{"compound": "hexagonal lanthanum oxide", "space_group": "P-3m1, No. 164", "system": "oxygen self-interstitial next to yttrium substituting for lanthanum (O_i–Y_La), charge -1, spin 1/2, about Cs symmetry, nucleus: La with 8 O at 2.37 to 3.21 Å, 2.39 Å from the atom with the most spin, mean of 2 alike", "method": "r2SCAN on HSE06 geometries", "remark": "this charge is never the stable one; the isotropic part lacks core polarization", "¹³⁹La Fermi contact hyperfine coupling [MHz]": -18.1, "b(¹³⁹La) (A∥ = a_iso + 2b) [MHz]": -1.18}